When the reaction Rh(acac)(cod)* → Rh(CH3C(O)CHC(CH2)O)(cod)* + H* on Rh(211) precovered with 5.6 Al per nm² (1.78 nm² cell, acac: acetylacetonate, cod: 1,5-cyclooctadiene) is calculated with RPBE//rev-vdW-DF2, the energy of the transition state relative to the gas-phase reactant is 0.16 eV.